Calculated properties

compound & symmetry & system & theory & remark & mean electron effective mass [m_e] \\
\hline
lithium scandium iodide (LiScI4) & C2/m, #12 & atomically thin sheet, 2-layer-thick film & r²SCAN+D3(BJ) & doubtful & 0.84 \\